{"compound": "In-Al compound In5Al", "space_group": "Cmmm, no. 65", "method": "DFT-r2SCAN", "remark": "doubtful", "density of electronic states g(E) within roughly 0.2 eV on either side of the Fermi level [states/eV per atom]": 0.344}
{"compound": "LiCo6Ge6", "space_group": "P6/mmm", "system": "(10-11) surface, 11.2 Å film", "method": "DFT-PBEsol", "mean nearest-neighbor separation [Å]": 2.371, "separation of the film's two opposite outermost atomic planes [Å]": 10.15, "minimum interatomic distance [Å]": 2.265}
{"compound": "lanthanum nickel germanide LaNi6Ge4", "space_group": "P-6m2, no. 187", "system": "neutral Ge vacancy (V_Ge) (10-fold site), 33-atom cell", "method": "DFT (LDA)", "density of electronic states g(E) within roughly 0.4 eV on either side of the Fermi level [states/eV per atom]": 0.633}
{"compound": "CsCaI3 (cesium calcium iodide)", "space_group": "R-3c, no. 167", "method": "DFT-HSE06", "electron effective mass [m_e]": 0.33}
{"compound": "La4SnAsS2", "space_group": "P2/m, no. 10", "system": "Pb incorporated on the As sublattice (Pb_As), 1 in 4", "method": "DFT-PBEsol", "substitutional energy [eV]": 2.3}
{"compound": "yttrium scandium nitride YSc2N3", "space_group": "Cmcm, no. 63", "system": "P incorporated on the N sublattice (P_N) (next to 2 Sc and 3 Y), 1 in 18", "method": "RS-DDH", "theoretical largest energy gap near the Fermi level [eV]": 1.924, "theoretical occupied-unoccupied gap [eV]": 1.924}
{"compound": "Mg2MnGaN4", "space_group": "Pmn21", "method": "WC", "maximum site-projected spin moment [Bohr magnetons]": 1.661}
{"compound": "orthorhombic palladium monosilicide", "system": "Cu incorporated on the Pd sublattice (Cu_Pd), 1 in 16", "method": "DFT-r2SCAN", "lattice parameter a [Å]": 5.587, "length of lattice vector b [Å]": 3.427, "c lattice constant [Å]": 6.134, "doped-site bond distance d_avg, averaged over the 10 nearest neighbours [Å]": 2.632, "relative change in volume per atom [%]": -0.526}